{"compound": "α-cristobalite SiO2(101) surface with 4.9 single silanol groups per nm²", "system": "band of the Si-O stretch of OH bonded to Si (mixed with the bend of OH bonded to Si; motion of the slab's own bonds; 5 modes per cell) at the reacting site before the step O-H* + HfCl4 → O-HfCl3* + HCl, 1.6 nm² cell", "method": "PBEsol", "remark": "not checked against measurements", "infrared intensity (per cell, field normal to the surface) [km/mol]": 270}
{"compound": "HfF4(100) surface with one added formula unit of HfF4", "system": "reaction Hf* + F* + SiBr4(g) → HfBr* + SiFBr3(g) at the added Hf atom (originally bonded to 6 F), 1.52 nm² cell", "method": "r2SCAN+rVV10", "remark": "not checked against measurements", "reaction energy of the ligand's uptake [eV]": -0.28}
{"compound": "the reaction CNCO* → CN* + CO* on Co(0001)", "method": "harmonic transition-state theory on optB88-vdW//rev-vdW-DF2", "remark": "the same calculation in rev-vdW-DF2 missed its lab check on barriers", "log10 of the forward rate constant in s⁻¹ (200 °C)": 8.6, "log10 of the forward rate constant in s⁻¹ (300 °C)": 9.2, "log10 of the forward rate constant in s⁻¹ (400 °C)": 9.7, "log10 of the backward rate constant in s⁻¹ (300 °C, per site at unit coverages)": -0.6}
{"compound": "β-Si3N4 (0001) with surface densities of 6.0 nm⁻² for NH2 and 6.0 nm⁻² for NH", "system": "surface N atom (bonded to H and Si, and to Zr of the adsorbate; accepting an H bond from N, donating an H bond to N; 0.1 Å above the adsorbate-free surface's top heavy atom) beside the adsorbed product of the step N-H* + ZrCp(NMe2)3 → N-Zr(C5H5)(NMe2)2* + HNMe2, coverage 0.67 per nm²", "method": "PBEsol ΔSCF on r2SCAN+rVV10 geometries", "remark": "its lab check passed, but had no case like this; the product may have lower forms", "core-level N 1s binding energy (from the vacuum level of the adsorbate-free surface, calibrated to one measured line) [eV]": 400.36, "core-level N 1s binding-energy shift (relative to the substrate's own line) [eV]": -0.19}
{"compound": "RhCl(PF3)2* dissociation into RhCl(PF3)* and PF3* on Cl-precovered Rh(111) (6.4 Cl/nm²)", "system": "1.57 nm² cell", "method": "RPBE//rev-vdW-DF2", "remark": "the saddle has no imaginary mode on a rigid slab; any barrier to entering the layer is left out; the saddle is mainly another motion than the bond's breaking", "energy of the transition state relative to the gas-phase reactant [eV]": 1.45}
{"compound": "α-Al2O3", "space_group": "R-3c", "system": "P on Al's site, net spin 1 μB at charge -1 and 0 μB at charge -2", "method": "DD-r2SCAN", "remark": "such values missed their lab check", "relaxation energy (charge -1, from the geometry of charge -2) [eV]": 2.11, "Huang Rhys factor (charge -1, from the geometry of charge -2)": 44, "effective phonon energy (charge -1, along the -1/-2 configuration coordinate) [meV]": 43, "relaxation energy (charge -2, from the geometry of charge -1) [eV]": 1.83, "Huang Rhys factor (charge -2, from the geometry of charge -1)": 41, "effective phonon energy (charge -2, along the -1/-2 configuration coordinate) [meV]": 38}
{"compound": "solid In2(C2H7N2)2(Me)4 (C2H7N2 has SMILES CN(C)[NH-])", "system": "molecular crystal, space group P-1, 1 formula unit per primitive cell, hypothetical packing copied from the Ga analogue", "method": "r2SCAN+rVV10//rev-vdW-DF2", "remark": "the same calculation in rev-vdW-DF2 missed its lab check on differences between like compounds; melting and decomposition are ignored; the real compound may be bridged, and far less volatile", "log10 of the vapor pressure in Pa (0 °C)": -2.6, "log10 of the vapor pressure in Pa (25 °C)": -0.9, "log10 of the vapor pressure in Pa (50 °C)": 0.5, "log10 of the vapor pressure in Pa (100 °C)": 2.7, "sublimation temperature at a vapor pressure of 1 Torr [K]": 358}
{"compound": "Ru(0001) surface covered by disordered RuO2 with 3.8 OH/nm² (Ru native-oxide model)", "system": "reaction Ru(tmm)(CO)3 → Ru(tmm)(CO)2* + CO (Ru(tmm)(CO)3 = tricarbonyl(trimethylenemethane)ruthenium) at a full inhibitor layer of (dimethylamino)trimethylsilane (bound by SiMe3(NMe2) + H* → SiC3H9* + C2H7N; 2.5 per nm²), 1.57 nm² cell, gas at 10 Pa", "method": "transition-state theory on rev-vdW-DF2//r2SCAN+rVV10", "remark": "not checked against measurements; a surface atom is drawn up, over an unknown barrier; from a constrained structure, not a true saddle; its electronic state is in doubt; one patch of a glass that a learned potential made; the true top may be higher; with estimated vibrations", "Arrhenius activation energy of the reaction from the adsorbed state (250 °C) [eV]": 2.24, "log10 of the rate constant of the reaction from the adsorbed state in s⁻¹ (250 °C)": -9.2, "log10 of the reaction probability per collision (250 °C)": -23.7}